DFT results

At the HSE06 on r2SCAN geometries level, an O atom (bonded to 2 In, 1 Ga and 1 Zn at 1.84 to 2.30 Å) in amorphous InGaZnO₄ generated with a cooling rate of 270 K/ps (defect-free quenched configuration #2) (remark: such values missed their lab check; a learned potential made the glass) shows a ¹⁷O quadrupolar coupling constant C_Q of -3.16 MHz.